Calculated properties

Compound, Case, Functional, Remark, Result
amorphous oxide of In and Zn in the atomic ratio 5:1, "O atom (bonded to 3 In at 2.06 to 2.13 Å), quenched sample no. 6, free of defects", LAK on r²SCAN geometries, such values missed their lab check; a learned potential made the glass, quadrupole coupling C_Q of ¹⁷O 3.54 MHz
"amorphous mixed oxide of indium, gallium and zinc in the atomic proportions 3:2:1", "O atom (neighbours Ga at 1.82 Å (which has 4 O), Ga at 1.89 Å (4 O), In at 2.08 Å (5 O); 3.35 Å from the defect) at an O vacancy holding one H (charge +1; as H on metal; the missing O was bonded to 1 In and 2 Ga; nearest metals Ga at 1.7 Å, Ga at 2.1 Å, In at 2.5 Å, Ga at 3.0 Å and Zn at 3.6 Å)", HSE06 on r²SCAN geometries, such values missed their lab check; a learned potential made the glass, quadrupole coupling C_Q of ¹⁷O 5.49 MHz; field-gradient asymmetry η 0.06
amorphous In-Ga-Zn oxide (In:Ga:Zn = 2:3:1), "O atom (bonded to 2 In and 1 Ga at 1.85 to 2.16 Å), defect-free, quenched sample 8", r²SCAN with semicore states, such values missed their lab check; a learned potential made the glass, quadrupole coupling C_Q of ¹⁷O 4.82 MHz
amorphous Ga-Zn oxide (Ga:Zn = 5:1), "O atom (neighbours Ga at 1.87 Å (which has 4 O), Ga at 1.95 Å (5 O), Ga at 1.98 Å (4 O); 2.55 Å from the defect) at an O vacancy holding one H (charge -1; as H on metal; the missing O was bonded to 3 Ga; nearest metals Ga at 1.6 Å, Ga at 1.7 Å, Ga at 2.2 Å, Ga at 3.2 Å and Ga at 3.3 Å)", HSE06 on r²SCAN geometries, such values missed their lab check; a learned potential made the glass; metals trap two of the electrons, quadrupole coupling C_Q of ¹⁷O 5.78 MHz; field-gradient asymmetry η 0.70
amorphous oxide of Ga and Zn in the atomic ratio 2:1, "O atom (bonded to 2 Ga and 1 Zn; 3.11 Å from the defect) at an O vacancy holding one H (charge +1; as H on metal; the missing O was bonded to 3 Ga; nearest metals Ga at 1.6 Å, Ga at 2.7 Å, Ga at 3.2 Å, Ga at 3.4 Å and Zn at 3.4 Å)", LAK on r²SCAN geometries, "such values missed their lab check; a learned potential made the glass; the sign means little, as η is near 1", quadrupole coupling C_Q of ¹⁷O -4.80 MHz
amorphous oxide of In and Ga in the atomic ratio 1:5, "O atom (bonded to 3 Ga; 1.97 Å from the defect) at an O vacancy (charge +2; the missing O was bonded to 3 Ga; nearest metals Ga at 1.8 Å, Ga at 2.0 Å, Ga at 2.3 Å, Ga at 2.5 Å and Ga at 3.2 Å)", r²SCAN, such values missed their lab check; a learned potential made the glass; includes a lasting rearrangement of the glass, quadrupole coupling C_Q of ¹⁷O -4.14 MHz; field-gradient asymmetry η 0.83
amorphous oxide of In and Zn in the atomic ratio 1:1, "O atom (bonded to 2 In and 2 Zn at 1.98 to 2.24 Å), quenched sample no. 5, free of defects", LAK on r²SCAN geometries, such values missed their lab check; a learned potential made the glass, quadrupole coupling C_Q of ¹⁷O -3.88 MHz
"amorphous mixed oxide of indium, gallium and zinc in the atomic proportions 1:2:1", "O atom (bonded to 2 In and 1 Ga; 3.81 Å from the defect) at an O vacancy holding one H (charge -1; as H on metal; the missing O was bonded to 1 In and 2 Ga; nearest metals Ga at 1.9 Å, In at 2.0 Å, Ga at 2.5 Å, Zn at 2.7 Å and In at 3.1 Å)", HSE06 on r²SCAN geometries, "such values missed their lab check; a learned potential made the glass; metals trap two of the electrons, and in HSE06 such forms are almost never as stable as charge +1; includes a lasting rearrangement of the glass", quadrupole coupling C_Q of ¹⁷O 5.41 MHz
"amorphous mixed oxide of indium, gallium and zinc in the atomic proportions 5:1:6", "O atom (bonded to 2 In, 1 Ga and 1 Zn at 1.84 to 2.52 Å), quenched sample no. 7, free of defects", r²SCAN with semicore states, such values missed their lab check; a learned potential made the glass, quadrupole coupling C_Q of ¹⁷O 3.18 MHz
amorphous oxide of In and Ga in the atomic ratio 2:1, "O atom (bonded to 2 In and 1 Ga at 1.85 to 2.08 Å), quenched sample no. 3, free of defects", LAK on r²SCAN geometries, such values missed their lab check; a learned potential made the glass, quadrupole coupling C_Q of ¹⁷O 4.81 MHz
amorphous In-Ga oxide (In:Ga = 1:1), "O atom (bonded to 2 In and 2 Ga; 3.22 Å from the defect) at interstitial H (charge -1; as a hydroxyl; nearest metals Ga at 2.4 Å, In at 2.7 Å, In at 2.8 Å, Ga at 3.0 Å and Ga at 3.1 Å)", LAK on r²SCAN geometries, "such values missed their lab check; a learned potential made the glass; it may ionize in a larger cell; metals trap two of the electrons, and in HSE06 such forms are almost never as stable as charge +1", quadrupole coupling C_Q of ¹⁷O 2.25 MHz
amorphous In-Zn oxide (In:Zn = 2:1), "O atom (bonded to 3 In and 1 Zn at 1.95 to 2.25 Å), defect-free, quenched sample 7", r²SCAN with semicore states, such values missed their lab check; a learned potential made the glass, quadrupole coupling C_Q of ¹⁷O -1.93 MHz
"amorphous mixed oxide of indium, gallium and zinc in the atomic proportions 1:4:1", "O atom (bonded to 2 Ga and 1 Zn; 3.61 Å from the defect) at interstitial H (charge -1; as H on metal; nearest metals Ga at 1.6 Å, Ga at 2.1 Å, In at 3.1 Å, Ga at 3.3 Å and Ga at 3.4 Å)", LAK on r²SCAN geometries, such values missed their lab check; a learned potential made the glass; usually not the lowest form at this charge; includes a lasting rearrangement of the glass, quadrupole coupling C_Q of ¹⁷O 5.23 MHz
"amorphous mixed oxide of indium, gallium and zinc in the atomic proportions 2:1:3", "O atom (bonded to 1 In, 1 Ga and 2 Zn; 2.65 Å from the defect) at an O vacancy holding one H (charge -1; as H on metal; the missing O was bonded to 1 In and 3 Zn; nearest metals In at 1.6 Å, Zn at 2.0 Å, Zn at 2.0 Å, Zn at 2.2 Å and Zn at 3.1 Å)", r²SCAN, "such values missed their lab check; a learned potential made the glass; it may ionize in a larger cell; metals trap two of the electrons, and in HSE06 such forms are almost never as stable as charge +1; the sign means little, as η is near 1", quadrupole coupling C_Q of ¹⁷O 3.01 MHz; field-gradient asymmetry η 0.94
amorphous oxide of In and Ga in the atomic ratio 1:2, "O atom (bonded to 2 In and 1 Ga; 4.00 Å from the defect) at an O vacancy (charge +2; the missing O was bonded to 2 In and 1 Ga; nearest metals In at 1.6 Å, Ga at 2.6 Å, In at 2.6 Å, Ga at 3.1 Å and Ga at 3.6 Å)", HSE06 on r²SCAN geometries, such values missed their lab check; a learned potential made the glass; includes a lasting rearrangement of the glass, quadrupole coupling C_Q of ¹⁷O 4.53 MHz
"amorphous mixed oxide of indium, gallium and zinc in the atomic proportions 3:1:1", "O atom (bonded to 4 In; 3.84 Å from the defect) at an O vacancy (charge 0; the missing O was bonded to 2 In and 2 Zn; nearest metals In at 1.6 Å, In at 1.8 Å, Zn at 2.3 Å, Zn at 2.5 Å and Zn at 3.2 Å)", r²SCAN, such values missed their lab check; a learned potential made the glass; includes a lasting rearrangement of the glass, quadrupole coupling C_Q of ¹⁷O 4.32 MHz; field-gradient asymmetry η 0.49